Simulation summary

Calculations on substitutional Cl on the Se site (3-fold site) in Chevrel-phase SrMo6Se8 (1 out of 16) with optPBE-vdW (remark: doubtful: it includes the strain energy of another functional's geometry) yield a substitutional energy of -0.86 eV.
Calculations on substitutional Ag on the Pt site (site 2 of 4) in tetragonal Ti2Pt9Pd [P4/mmm] (1 out of 18) with HSE06 (remark: doubtful: it includes the strain energy of another functional's geometry) yield a substitutional energy of 1.09 eV.
With AM05, we obtain for Ge substituting for O in alpha-Ga2O3 [R-3c] (1 in 24) (remark: doubtful: it includes the strain energy of another functional's geometry) a substitutional energy of 7.84 eV.
Calculations on substitutional Te on the Se site in rock-salt ScSe [Fm-3m] (1 out of 16) with r2SCAN+SOC yield a substitutional energy of 1.29 eV.
With r²SCAN, we obtain for substitutional Cr on the Cd site in CdSiP2 chalcopyrite (1 out of 10) a substitutional energy of 0.40 eV.
With PBEsol, we obtain for substitutional Ag on the Rh site in trigonal Y3IrRhPtZn3 [P3] (1 out of 6) a substitutional energy of 0.91 eV.
Calculations on substitutional Sn on the Sb site (site 3 of 5) in trigonal Ga4Al2AsSb5 [P3m1] (1 out of 20) with r²SCAN yield a substitutional energy of 1.15 eV.
Calculations on substitutional In on the Nb site in hexagonal Ta2NbMoSe8 [P-6m2] (1 out of 4) with r²SCAN (remark: doubtful: it includes the strain energy of another functional's geometry) yield a substitutional energy of 3.24 eV.
Calculations on substitutional Nb on the Fe site in CuAl2-type FeSn2 (1 out of 8) with r²SCAN (remark: not the ground state) yield a substitutional energy of -0.48 eV.
With PBEsol, we obtain for Fe substituting for Zn in MgCdZnSe3 [Imm2] (1 in 5) a substitutional energy of 1.71 eV.
Calculations on substitutional Zn on the Al site (3-fold site) in tetragonal LaRhAl5 [P4/mmm] (1 out of 20) with PBEsol yield a substitutional energy of 0.52 eV.
Calculations on substitutional Co on the Ni site (site 2 of 7) in orthorhombic Ni13Cu3 [Amm2] (1 out of 26) with PBEsol yield a substitutional energy of 0.04 eV.
Calculations on substitutional Si on the C site in hexagonal W2Cr2CN3 [P-6m2] (1 out of 4) with r²SCAN (remark: doubtful) yield a substitutional energy of 1.43 eV.
With LDA, we obtain for Al substituting for B in MoB3 [R-3m] (1 in 24) (remark: doubtful: it includes the strain energy of another functional's geometry) a substitutional energy of 3.29 eV.
Calculations on substitutional Ga on the Au site (14-fold site) in monoclinic CaNi4Au8 [C2/m] (1 out of 16) with r²SCAN yield a substitutional energy of -0.32 eV.
With rVV10, we obtain for Pb substituting for Bi (site 1 of 2) in SiBi4Te7 [P-3m1] (1 in 16) a substitutional energy of 0.03 eV.
With r²SCAN, we obtain for substitutional Ga on the Al site in trigonal Ca3Al3Si2NbO14 [P321] (1 out of 6) a substitutional energy of 3.05 eV.
Calculations on substitutional Ti on the Nb site in rhombohedral LiNbO2 [R3m] (1 out of 13) with HSE06 (remark: doubtful: it includes the strain energy of another functional's geometry) yield a substitutional energy of -0.24 eV.
Calculations on substitutional Ba on the Ca site in monoclinic SrCaAuN [P2_1/m] (1 out of 8) with PBEsol yield a substitutional energy of 1.08 eV.
With HSE06, we obtain for substitutional Ru on the Ti site in alpha-TiAu (1 out of 16) (remark: doubtful: it includes the strain energy of another functional's geometry) a substitutional energy of 0.96 eV.
With r²SCAN, we obtain for Hf substituting for In in InTe [Fm-3m] (1 in 16) a substitutional energy of -0.72 eV.
Calculations on substitutional C on the B site in tetragonal LaMn2BSi2 [P4/mmm] (1 out of 4) with LDA (remark: doubtful: it includes the strain energy of another functional's geometry) yield a substitutional energy of 0.35 eV.
Calculations on substitutional As on the Sb site in monoclinic In2Ga2P3Sb [Pm] (1 out of 4) with r²SCAN yield a substitutional energy of -0.97 eV.
Calculations on substitutional Sb on the Te site (site 1 of 2) in triclinic Pt4S3Se3Te2 [P1] (1 out of 4) with vdW-DF (remark: doubtful: it includes the strain energy of another functional's geometry) yield a substitutional energy of 0.39 eV.
With PBEsol, we obtain for substitutional Tl on the Al site (site 2 of 2) in tetragonal Sc12InAl3 [P4/mmm] (1 out of 6) a substitutional energy of 0.07 eV.
Calculations on substitutional Ca on the Y site in rhombohedral Y2Rh3Ge [R-3m] (1 out of 8) with HSE06 yield a substitutional energy of 0.89 eV.
With r2SCAN+D3(BJ)-ATM, we obtain for substitutional In on the Zn site in tetragonal W2Rh9Zn [P4/mmm] (1 out of 4) a substitutional energy of -0.27 eV.
Calculations on substitutional Ga on the Cd site (site 3 of 3) in monoclinic Cd3Hg4ZnS8 [Pm] (1 out of 6) with r2SCAN+D4 yield a substitutional energy of 0.88 eV.
Calculations on In substituting for Ge (4-fold site) in Sr2MgAu4Ge3 [C222] (1 in 9) with MACE-MPA-0 (machine-learned potential) yield a substitutional energy of -0.13 eV.
With MS2, we obtain for V substituting for Sn in MgSnN2 [Pna21] (1 in 8) (remark: doubtful: it includes the strain energy of another functional's geometry) a substitutional energy of -1.55 eV.
With PET-OMat-S (machine-learned potential), we obtain for substitutional Zn on the Al site in tetragonal TiAlN2 [I-42d] (1 out of 8) a substitutional energy of 1.45 eV.
With WC, we obtain for substitutional N on the P site in tetragonal Ba4P2S [I4_1/amd] (1 out of 8) (remark: doubtful: it includes the strain energy of another functional's geometry) a substitutional energy of 0.93 eV.